Computed values

r2SCANh run on SrZnB₂O₅ [#15] finished: calculated least direct gap = 5.75 eV, density = 4.36 g/cm³, energy above competing phases = 44 meV/atom
hybrid DFT (HSE06) run on Cs₂AgScCl₆ [#225] finished: calculated least direct gap = 4.98 eV
r2SCANh run on Mg₃Sn₂O₇ [#36] finished: calculated least direct gap = 4.34 eV, density = 5.35 g/cm³, energy above competing phases = 71 meV/atom
hybrid DFT (HSE06) run on Cu₂HgSiTe₃S [#8] finished: calculated least direct gap = 0.91 eV
hybrid DFT (HSE06) run on benitoite-type BaZrSi₃O₉ finished: calculated least direct gap = 6.58 eV, calculated band gap with spin-orbit coupling = 6.52 eV
hybrid DFT (HSE06) run on SrCaLaBiO₆ [#7] finished: calculated least direct gap = 4.23 eV
hybrid DFT (HSE06) run on Na2PtS3 [C2/m] finished: calculated least direct gap = 2.33 eV, calculated band gap with spin-orbit coupling = 2.10 eV
hybrid DFT (HSE06) run on zircon-type TbVO₄ (remark: 4f levels left out) finished: calculated least direct gap = 4.49 eV, calculated band gap with spin-orbit coupling = 4.49 eV
r2SCANh run on Zr₃SiO₈ [#121] finished: calculated least direct gap = 5.63 eV, calculated band gap with spin-orbit coupling = 5.45 eV, density = 5.58 g/cm³, energy above competing phases = 48 meV/atom
hybrid DFT (HSE06) run on InO [#139] finished: calculated least direct gap = 1.64 eV
hybrid DFT (HSE06) run on CuZn3InS5 [P1] finished: calculated least direct gap = 2.18 eV
hybrid DFT (HSE06) run on KZn₄Sb₃O₁₂ [#146] finished: calculated least direct gap = 3.95 eV, density = 5.66 g/cm³, energy above competing phases = -22 meV/atom
hybrid DFT (HSE06) run on K2Mg3SiP4 [Ibam] finished: calculated least direct gap = 2.34 eV
hybrid DFT (HSE06) run on InGeSe [R-3m] finished: calculated least direct gap = 0.75 eV, calculated band gap with spin-orbit coupling = 0.72 eV
hybrid DFT (HSE06) run on Cu₂MgGeTe₄ [#121] finished: calculated least direct gap = 0.94 eV, calculated band gap with spin-orbit coupling = 0.66 eV
hybrid DFT (HSE06) run on Mn₃TeO₆ [#148] finished: calculated least direct gap = 2.69 eV, density = 5.33 g/cm³, energy above competing phases = 17 meV/atom [experiment: density 5.31 g/cm³ (Mg3TeO6 type, X-ray density)]
hybrid DFT (HSE06) run on Zn2TeSe [P-4m2] finished: calculated least direct gap = 1.99 eV [experiment: ZnSe0.5Te0.5 (alloy, F-43m): band gap 2.12 eV]
hybrid DFT (HSE06) run on CdAlBiTe [#160] finished: calculated least direct gap = 0.56 eV
hybrid DFT (HSE06) run on AgCuZnSiTe₄ [#82] finished: calculated least direct gap = 1.60 eV
hybrid DFT (HSE06) run on C₅N₄ [#161] finished: calculated least direct gap = 7.71 eV
r2SCAN+rVV10 run on AgGaTeSe [#24] finished: calculated least direct gap = 0.81 eV
hybrid DFT (HSE06) run on RaCa₂O₃ [#164] finished: calculated least direct gap = 3.87 eV
r2SCANh run on NaCaTiTaO₆ [#7] finished: calculated least direct gap = 3.88 eV, calculated band gap with spin-orbit coupling = 3.81 eV, density = 5.68 g/cm³, energy above competing phases = 12 meV/atom
hybrid DFT (HSE06) run on MnVO₄ [#74] finished: calculated least direct gap = 3.42 eV, density = 4.40 g/cm³, energy above competing phases = 9 meV/atom
HSEsol run on SrCa2CdO4 [Cmmm] finished: calculated least direct gap = 4.69 eV, density = 5.13 g/cm³, energy above competing phases = 31 meV/atom
r2SCAN+rVV10 run on CuHgSeI [#55] finished: calculated least direct gap = 1.12 eV
hybrid DFT (HSE06) run on Fe₉O₁₀ [#2] finished: calculated least direct gap = 1.82 eV, density = 5.62 g/cm³, energy above competing phases = 37 meV/atom
hybrid DFT (HSE06) run on Al₄C₂SeS [#82] finished: calculated least direct gap = 2.28 eV, calculated band gap with spin-orbit coupling = 2.24 eV, density = 3.20 g/cm³, energy above competing phases = 8 meV/atom
hybrid DFT (HSE06) run on melilite-type Ba₂ZnGe₂O₇ finished: calculated least direct gap = 5.16 eV, calculated band gap with spin-orbit coupling = 5.04 eV
r2SCANh run on LiLaW2O8 [P-1] finished: calculated least direct gap = 4.95 eV, calculated band gap with spin-orbit coupling = 4.85 eV, density = 6.68 g/cm³, energy above competing phases = -9 meV/atom
r2SCANh run on Na₂Ni₇O₁₄ [#2] finished: calculated least direct gap = 1.53 eV, density = 4.28 g/cm³, energy above competing phases = 50 meV/atom
hybrid DFT (HSE06) run on NaBiTe₂ [#141] finished: calculated least direct gap = 0.80 eV